DFT results

When the Al_C defect in 4H-CSi (4H structure, defect on C_h with net charge +1 and 2 unpaired electrons, carrier scattering not included, 1e20 defects per cm³, mean over crystal directions) is calculated with HSE06 (partly with r2SCAN force constants) + T-matrix and Boltzmann transport (remark: the same calculation in r2SCAN missed its lab check on dopants that give free carriers; the defect's scattering is probably a little low; leaves out scattering by the defect's spin or reorientation; from a small supercell, whose images affect the defect strongly), the κL at 200 K is 274 W/mK, the κL at 400 K is 126 W/mK and the κL at 600 K is 87.7 W/mK.